DFT results

HfTa₃Pt₈ (Immm) | DFT-PBEsol (remark: doubtful: the cell and its end members may not have kept one structure) | energy of mixing from HfPt2 and TaPt2 in the I4/mmm structure: -12.71 meV/atom
HfTaPt₄ (Cmmm) | MACE-MPA-0 (machine-learned potential) (remark: doubtful: the cell and its end members may not have kept one structure) | energy of mixing from HfPt2 and TaPt2 in the I4/mmm structure: -7.215 meV/atom